Calculated properties

With DD-PBE0 on HSE06 geometries, we obtain for the Sc–O complex (Sc_Si–O_i) in 4H-silicon carbide [P6_3mc] (4H polytype, charge +1, spin 1, on the quasi-cubic site of Si, about C1 symmetry, nucleus: Sc with 1 O at 2.03 Å and 5 C at 2.08 to 2.63 Å, part of the defect, 2.48 Å from the atom with the most spin) (remark: transition-metal guests' couplings missed their lab check; the ground state is unsure; the orbital term is left out, and may be large) a scandium-45 isotropic hyperfine constant of -14.4 MHz and a ⁴⁵Sc dipolar hyperfine coupling constant T (A∥ = a_iso + 2T) of 14.9 MHz. With DD-PBE0 on HSE06 geometries, we obtain for the Li–Sc complex (Li_Al–Sc_Al) in 2H-aluminum nitride (charge 0, spin 1, about Cs symmetry, nucleus: Sc with 5 N at 2.02 to 2.88 Å, part of the defect, 4.42 Å from the atom with the most spin) (remark: transition-metal guests' couplings missed their lab check) a scandium-45 isotropic hyperfine constant of 1.52 MHz and a ⁴⁵Sc dipolar hyperfine coupling constant T (A∥ = a_iso + 2T) of 1.91 MHz.